{"compound": "hexagonal LiNiBi", "space_group": "P-62m", "method": "r2SCAN", "magnetic moment [μB per atom]": 0.00}
{"compound": "LaBiAl2O6", "space_group": "Imm2", "method": "HSE06", "magnetic moment [μB per atom]": 0.00}
{"compound": "monoclinic CuZn3Zr4N8", "space_group": "Cm", "method": "r2SCAN", "remark": "the magnetic order is undecided", "magnetic moment [μB per atom]": 0.00}
{"compound": "Cs7Zn12InSe16", "space_group": "Cm", "method": "HSE06", "magnetic moment [μB per atom]": 0.00}
{"compound": "HfGe2O6", "space_group": "P-31m", "method": "PBEsol", "magnetic moment [μB per atom]": 0.00}
{"compound": "hexagonal CaSmHf3N5", "space_group": "P63mc", "method": "r2SCAN", "remark": "4f moments left out", "magnetic moment [μB per atom]": 0.00}
{"compound": "Zr2Ag2Al", "space_group": "P-3m1", "method": "r2SCAN", "magnetic moment [μB per atom]": 0.00}
{"compound": "LiTa3Os4", "space_group": "R-3m", "method": "r2SCAN", "magnetic moment [μB per atom]": 0.00}
{"compound": "trigonal NaLa2Lu3", "space_group": "P-3m1", "method": "r2SCAN", "magnetic moment [μB per atom]": 0.00}
{"compound": "monoclinic Hg4Ti6Ta4O25", "space_group": "P2", "method": "r2SCAN+U", "magnetic moment [μB per atom]": 0.00}
{"compound": "tetragonal NbPt7B", "space_group": "P4/mcc", "method": "r2SCAN+rVV10", "magnetic moment [μB per atom]": 0.00}
{"compound": "C40 niobium disilicide", "method": "r2SCAN", "magnetic moment [μB per atom]": 0.00}
{"compound": "hexagonal Pr23Mg4Pt7", "space_group": "P63mc", "method": "r2SCAN", "remark": "4f moments left out; the magnetic order is undecided", "magnetic moment [μB per atom]": 0.03}
{"compound": "AgZn2InSe4", "space_group": "I-42m", "method": "HSE06", "magnetic moment [μB per atom]": 0.00}
{"compound": "orthorhombic Ac5Si4", "space_group": "Pnma", "method": "r2SCAN", "magnetic moment [μB per atom]": 0.10}
{"compound": "Nb3AlC2", "space_group": "P-3m1", "method": "LDA", "magnetic moment [μB per atom]": 0.00}
{"compound": "trigonal Ga38As33", "space_group": "P31m", "method": "r2SCAN+rVV10", "remark": "the magnetic order is undecided", "magnetic moment [μB per atom]": 0.04}
{"compound": "Hf35TlSn3GeC28Sb10", "space_group": "R3", "method": "r2SCAN", "magnetic moment [μB per atom]": 0.00}
{"compound": "CsAsSe6", "space_group": "Pmn21", "method": "r2SCAN+rVV10", "magnetic moment [μB per atom]": 0.00}
{"compound": "trigonal Sr9O6N2", "space_group": "P-31m", "method": "HSE06", "magnetic moment [μB per atom]": 0.00}
{"compound": "CaLaAsTe", "space_group": "F-43m", "method": "r2SCAN+rVV10", "magnetic moment [μB per atom]": 0.00}
{"compound": "orthorhombic ordered In2Se2.5S0.5", "space_group": "Imm2", "method": "r2SCAN+rVV10", "magnetic moment [μB per atom]": 0.00}
{"compound": "monoclinic Cd5In2Sn5O18", "space_group": "P21/m", "method": "r2SCAN", "magnetic moment [μB per atom]": 0.00}
{"compound": "tetragonal Ba8As2S5", "space_group": "I4/mmm", "method": "r2SCAN+rVV10", "magnetic moment [μB per atom]": 0.00}